We ran HSE06 on monoclinic HgLu2Se4 (space group P2/m, no. 10) and found that its calculated E_g^dir is 1.58 eV.